DFT results

We ran r2SCAN on NaNiAs (P4/nmm) and found that its density is 4.87 g/cm³, its energy above competing phases is 6 meV/atom, its cohesive energy is 3.29 eV/atom and its states at Fermi level is 0.68 per eV per atom.
We ran r2SCAN on Rh$_3$ZnGa$_2$ (#164) and found that its density is 10.62 g/cm³, its energy above competing phases is -6 meV/atom, its cohesive energy is 4.63 eV/atom and its states at Fermi level is 0.22 per eV per atom.
When LiLaMg$_2$ (#123) is calculated with PBEsol, the density is 3.26 g/cm³ and the states at Fermi level is 1.03 per eV per atom.
We ran r²SCAN+rVV10 on KTa(PO$_4$)$_2$ (#12) and found that its density is 3.93 g/cm³, its energy above competing phases is -5 meV/atom and its cohesive energy is 5.96 eV/atom.
When ScTh$_2$SiN$_5$ (#74) is calculated with r2SCAN, the density is 8.35 g/cm³ and the cohesive energy is 6.63 eV/atom.
When Sr$_2$LaAlO$_5$ (#33) is calculated with r2SCAN, the density is 5.32 g/cm³, the energy above competing phases is 14 meV/atom and the cohesive energy is 6.14 eV/atom.
When Nb2BeGe (P21/m) is calculated with r2SCAN, the density is 7.45 g/cm³, the energy above competing phases is 165 meV/atom, the cohesive energy is 5.48 eV/atom and the states at Fermi level is 0.28 per eV per atom.
When Ti$_5$Si$_3$B (#193) is calculated with r2SCAN, the density is 4.42 g/cm³, the energy above competing phases is 33 meV/atom, the cohesive energy is 5.67 eV/atom and the states at Fermi level is 0.70 per eV per atom.
We ran PBE on WRePt$_2$ (#123) and found that its density is 20.60 g/cm³, its energy above competing phases is 189 meV/atom, its cohesive energy is 6.93 eV/atom and its states at Fermi level is 0.81 per eV per atom.
When lead metaborate (#60) is calculated with r2SCAN, the density is 5.55 g/cm³, the energy above competing phases is 25 meV/atom and the cohesive energy is 6.04 eV/atom. As measured, PbB2O4 (phase not stated) has a density of 5.598 g/cm³ (293 K, anhydrous).
We ran r²SCAN+rVV10 on aluminum trifluoride (#214) and found that its density is 2.28 g/cm³, its energy above competing phases is 160 meV/atom and its cohesive energy is 5.35 eV/atom. Measurements on AlF3 (R-3c) find a cohesive energy of 510 kcal/mol, or 5.53 eV per atom (298 K). Measurements on AlF3 (trigonal, R-3c) find a density of 3.1 g/cm³.
We ran r2SCAN on Ca$_3$Sc$_2$Ti$_3$O$_{12}$ (#230) and found that its density is 3.57 g/cm³, its energy above competing phases is 2 meV/atom and its cohesive energy is 6.67 eV/atom.
We ran r2SCAN on ZrOsP (#189) and found that its density is 11.27 g/cm³, its energy above competing phases is 26 meV/atom, its cohesive energy is 6.74 eV/atom and its states at Fermi level is 0.67 per eV per atom.
When Mg$_2$Hg$_2$In (#107) is calculated with PBE, the density is 8.17 g/cm³, the energy above competing phases is 40 meV/atom, the cohesive energy is 1.28 eV/atom and the states at Fermi level is 0.36 per eV per atom.
We ran r2SCAN on Ho$_3$Mg$_2$P$_4$ (#166) and found that its density is 5.82 g/cm³, its energy above competing phases is 9 meV/atom and its states at Fermi level is 0.13 per eV per atom.
When Li$_2$MgIn$_2$ (#166) is calculated with r2SCAN, the density is 4.49 g/cm³, the energy above competing phases is 51 meV/atom, the cohesive energy is 2.19 eV/atom and the states at Fermi level is 0.22 per eV per atom.